{"formula": "tau-MnAl", "sg": "P4/mmm", "xc": "r2SCAN", "average self-force constant of Mn [N/m]": 137, "average self-force constant of Al [N/m]": 134}
{"formula": "NiPt(CN)6", "sg": "Fm-3m", "xc": "r2SCAN", "average self-force constant of Ni [N/m]": 187, "average self-force constant of Pt [N/m]": 656, "average self-force constant of C [N/m]": 802, "average self-force constant of N [N/m]": 715}
{"formula": "CsCl-type NiGa", "xc": "r2SCAN", "average self-force constant of Ni [N/m]": 82, "average self-force constant of Ga [N/m]": 134}
{"formula": "C40 NbSi₂", "sg": "P6₂22", "xc": "r2SCAN", "average self-force constant of Nb [N/m]": 288, "average self-force constant of Si [N/m]": 155}
{"formula": "BaZrSi₂O₇", "sg": "P2₁/c", "xc": "r2SCAN", "average self-force constant of Ba [N/m]": 103, "average self-force constant of Zr [N/m]": 371, "average self-force constant of Si [N/m]": 734, "average self-force constant of O [N/m]": 299}
{"formula": "sudovikovite (PtSe₂)", "xc": "r²SCAN+rVV10", "average self-force constant of Pt [N/m]": 286, "average self-force constant of Se [N/m]": 157}
{"formula": "YCrTiO5", "sg": "Pbam", "xc": "r²SCAN+U", "average self-force constant of Y [N/m]": 181, "average self-force constant of Cr [N/m]": 399, "average self-force constant of Ti [N/m]": 454, "average self-force constant of O [N/m]": 222}
{"formula": "ZrPdSi", "sg": "Pnma", "xc": "r2SCAN", "average self-force constant of Zr [N/m]": 177, "average self-force constant of Pd [N/m]": 146, "average self-force constant of Si [N/m]": 174}
{"formula": "Cu₂HgSiSeS₃", "sg": "Cm", "xc": "r2SCAN", "average self-force constant of Cu [N/m]": 58, "average self-force constant of Hg [N/m]": 67, "average self-force constant of Si [N/m]": 257, "average self-force constant of Se [N/m]": 148, "average self-force constant of S [N/m]": 156}
{"formula": "CdSb₂O₆", "sg": "P3̄1m", "xc": "r2SCAN", "average self-force constant of Cd [N/m]": 104, "average self-force constant of Sb [N/m]": 597, "average self-force constant of O [N/m]": 239}
{"formula": "ordered CaSe₀.₅S₀.₅", "sg": "R3̄m", "xc": "r2SCAN", "average self-force constant of Ca [N/m]": 83, "average self-force constant of Se [N/m]": 91, "average self-force constant of S [N/m]": 85}
{"formula": "Ni₄Ta₂O₉", "sg": "P3̄c1", "xc": "r²SCAN+U", "average self-force constant of Ni [N/m]": 184, "average self-force constant of Ta [N/m]": 525, "average self-force constant of O [N/m]": 224}
{"formula": "NaAlMo2O8", "sg": "C2/c", "xc": "r2SCAN", "average self-force constant of Na [N/m]": 38, "average self-force constant of Al [N/m]": 280, "average self-force constant of Mo [N/m]": 993, "average self-force constant of O [N/m]": 285}
{"formula": "Na₆ZnSn₂", "sg": "C2/m", "xc": "r2SCAN", "average self-force constant of Na [N/m]": 24, "average self-force constant of Zn [N/m]": 70, "average self-force constant of Sn [N/m]": 65}
{"formula": "wurtzite MgTe", "xc": "r²SCAN+rVV10", "average self-force constant of Mg [N/m]": 79, "average self-force constant of Te [N/m]": 93}
{"formula": "IrSbSe₄", "sg": "C2/m", "xc": "r²SCAN+rVV10", "average self-force constant of Ir [N/m]": 296, "average self-force constant of Sb [N/m]": 184, "average self-force constant of Se [N/m]": 141}